r2SCAN predicts that Sr5Zn2Ga5 (C2/m) has a Sr 4d partial density of states at the Fermi level per eV per Sr atom of 0.46, a Zn 3d partial density of states at the Fermi level per eV per Zn atom of 0.013, a Ga 4s partial density of states at the Fermi level per eV per Ga atom of 0.018 and a Ga 4p partial density of states at the Fermi level per eV per Ga atom of 0.86.

r2SCAN+rVV10 predicts that Fr₈AmO₆ (R3̄) has an Am 6d partial density of states at the Fermi level per eV per Am atom of 0.00, an Am 5f partial density of states at the Fermi level per eV per Am atom of 0.75 and an O 2p partial density of states at the Fermi level per eV per O atom of 0.070.

r2SCAN+rVV10 predicts that SrAg2Sb2 (P4/nmm) has a Sr 4d partial density of states at the Fermi level per eV per Sr atom of 0.15, an Ag 4d partial density of states at the Fermi level per eV per Ag atom of 0.069, a Sb 5s partial density of states at the Fermi level per eV per Sb atom of 0.032 and a Sb 5p partial density of states at the Fermi level per eV per Sb atom of 0.42.

r2SCAN predicts that Ba₇AgAu₄ (Cm) has a Ba 5d partial density of states at the Fermi level per eV per Ba atom of 0.74, an Ag 4d partial density of states at the Fermi level per eV per Ag atom of 0.018 and an Au 5d partial density of states at the Fermi level per eV per Au atom of 0.022.

r2SCAN predicts that Sc₄AsTe₂S (P2/m) has a Sc 3d partial density of states at the Fermi level per eV per Sc atom of 0.81, an As 4s partial density of states at the Fermi level per eV per As atom of 0.005, an As 4p partial density of states at the Fermi level per eV per As atom of 0.049, a Te 5s partial density of states at the Fermi level per eV per Te atom of 0.005, a Te 5p partial density of states at the Fermi level per eV per Te atom of 0.079 and a S 3p partial density of states at the Fermi level per eV per S atom of 0.031.

r2SCAN predicts that ordered ScAs₀.₂₅P₀.₇₅ (Cmmm) has a Sc 3d partial density of states at the Fermi level per eV per Sc atom of 0.12, an As 4s partial density of states at the Fermi level per eV per As atom of 0.00, an As 4p partial density of states at the Fermi level per eV per As atom of 0.090 and a P 3p partial density of states at the Fermi level per eV per P atom of 0.077.

r2SCAN+rVV10 predicts that SrHf₄Te₈ (C2/m) has a Sr 4d partial density of states at the Fermi level per eV per Sr atom of 0.16, a Hf 5d partial density of states at the Fermi level per eV per Hf atom of 0.91, a Te 5s partial density of states at the Fermi level per eV per Te atom of 0.004 and a Te 5p partial density of states at the Fermi level per eV per Te atom of 0.093.

r2SCAN predicts that Ba2Pt3ZnSn4 (P-4m2) has a Ba 5d partial density of states at the Fermi level per eV per Ba atom of 0.50, a Pt 5d partial density of states at the Fermi level per eV per Pt atom of 0.26, a Zn 3d partial density of states at the Fermi level per eV per Zn atom of 0.011, a Sn 5s partial density of states at the Fermi level per eV per Sn atom of 0.039 and a Sn 5p partial density of states at the Fermi level per eV per Sn atom of 0.51.

r2SCAN gives Mg₃Ga₄Al₇ (C2/m) a Ga 4s partial density of states at the Fermi level per eV per Ga atom of 0.068, a Ga 4p partial density of states at the Fermi level per eV per Ga atom of 0.27 and an Al 3p partial density of states at the Fermi level per eV per Al atom of 0.21.

r2SCAN predicts that Cr₂MnC₂ (Cmcm) has a Cr 3d partial density of states at the Fermi level per eV per Cr atom of 0.81, a Mn 3d partial density of states at the Fermi level per eV per Mn atom of 0.89 and a C 2p partial density of states at the Fermi level per eV per C atom of 0.087.

r2SCAN gives RhPdAl2 (P4/mmm) a Rh 4d partial density of states at the Fermi level per eV per Rh atom of 0.29, a Pd 4d partial density of states at the Fermi level per eV per Pd atom of 0.20 and an Al 3p partial density of states at the Fermi level per eV per Al atom of 0.21.

r2SCAN+rVV10 gives La₂Ge₂Bi (Cmmm) a La 5d partial density of states at the Fermi level per eV per La atom of 0.42, a La 4f partial density of states at the Fermi level per eV per La atom of 0.094, a Ge 4s partial density of states at the Fermi level per eV per Ge atom of 0.055, a Ge 4p partial density of states at the Fermi level per eV per Ge atom of 0.18, a Bi 6s partial density of states at the Fermi level per eV per Bi atom of 0.012 and a Bi 6p partial density of states at the Fermi level per eV per Bi atom of 0.29.

r2SCAN predicts that Cr₃FeAl₂ (P4mm) has a Cr 3d partial density of states at the Fermi level per eV per Cr atom of 0.43, a Fe 3d partial density of states at the Fermi level per eV per Fe atom of 0.73 and an Al 3p partial density of states at the Fermi level per eV per Al atom of 0.089.

r2SCAN gives Ba₂Pt₆SnP (C2/m) a Ba 5d partial density of states at the Fermi level per eV per Ba atom of 0.20, a Pt 5d partial density of states at the Fermi level per eV per Pt atom of 0.23, a Sn 5s partial density of states at the Fermi level per eV per Sn atom of 0.027, a Sn 5p partial density of states at the Fermi level per eV per Sn atom of 0.44 and a P 3p partial density of states at the Fermi level per eV per P atom of 0.23.

r2SCAN+rVV10 predicts that Cu₂NiGeTe₄ (I4̄2m) has a Cu 3d partial density of states at the Fermi level per eV per Cu atom of 0.23, a Ni 3d partial density of states at the Fermi level per eV per Ni atom of 1.52, a Ge 4s partial density of states at the Fermi level per eV per Ge atom of 0.052, a Ge 4p partial density of states at the Fermi level per eV per Ge atom of 0.14, a Te 5s partial density of states at the Fermi level per eV per Te atom of 0.018 and a Te 5p partial density of states at the Fermi level per eV per Te atom of 0.51.

r2SCAN gives YMg3Rh4 (P4/mmm) an Y 4d partial density of states at the Fermi level per eV per Y atom of 0.37 and a Rh 4d partial density of states at the Fermi level per eV per Rh atom of 0.54.

r2SCAN predicts that ordered Cr₂In₀.₅Al₀.₅C (P6̄m2) has a Cr 3d partial density of states at the Fermi level per eV per Cr atom of 0.61, an In 5s partial density of states at the Fermi level per eV per In atom of 0.025, an In 5p partial density of states at the Fermi level per eV per In atom of 0.33, an Al 3p partial density of states at the Fermi level per eV per Al atom of 0.13 and a C 2p partial density of states at the Fermi level per eV per C atom of 0.096.

r2SCAN gives Ti10Ga6N (P-31m) a Ti 3d partial density of states at the Fermi level per eV per Ti atom of 0.87, a Ga 4s partial density of states at the Fermi level per eV per Ga atom of 0.006, a Ga 4p partial density of states at the Fermi level per eV per Ga atom of 0.14 and a N 2p partial density of states at the Fermi level per eV per N atom of 0.067.

r2SCAN gives TbZn₁₂ (I4/mmm) a Tb 5d partial density of states at the Fermi level per eV per Tb atom of 0.52 and a Zn 3d partial density of states at the Fermi level per eV per Zn atom of 0.005.

r2SCAN predicts that La₁₂Fe₂In₃ (I4/mmm) has a La 5d partial density of states at the Fermi level per eV per La atom of 0.93, a La 4f partial density of states at the Fermi level per eV per La atom of 0.088, a Fe 3d partial density of states at the Fermi level per eV per Fe atom of 0.47, an In 5s partial density of states at the Fermi level per eV per In atom of 0.015 and an In 5p partial density of states at the Fermi level per eV per In atom of 0.30.

r2SCAN gives Ca5Pt2Sb (I4/mcm) a Ca 3d partial density of states at the Fermi level per eV per Ca atom of 0.37, a Pt 5d partial density of states at the Fermi level per eV per Pt atom of 0.15, a Sb 5s partial density of states at the Fermi level per eV per Sb atom of 0.018 and a Sb 5p partial density of states at the Fermi level per eV per Sb atom of 0.43.

r2SCAN gives Y₂Pd₉Sn (P4/mmm) an Y 4d partial density of states at the Fermi level per eV per Y atom of 0.36, a Pd 4d partial density of states at the Fermi level per eV per Pd atom of 0.16, a Sn 5s partial density of states at the Fermi level per eV per Sn atom of 0.085 and a Sn 5p partial density of states at the Fermi level per eV per Sn atom of 0.41.

r2SCAN gives Sc4InSe6 (Cmcm) a Sc 3d partial density of states at the Fermi level per eV per Sc atom of 0.63, an In 5s partial density of states at the Fermi level per eV per In atom of 0.041, an In 5p partial density of states at the Fermi level per eV per In atom of 0.069 and a Se 4p partial density of states at the Fermi level per eV per Se atom of 0.048.

r2SCAN gives Ca2Pd6Sn (P-3m1) a Ca 3d partial density of states at the Fermi level per eV per Ca atom of 0.17, a Pd 4d partial density of states at the Fermi level per eV per Pd atom of 0.18, a Sn 5s partial density of states at the Fermi level per eV per Sn atom of 0.068 and a Sn 5p partial density of states at the Fermi level per eV per Sn atom of 0.38.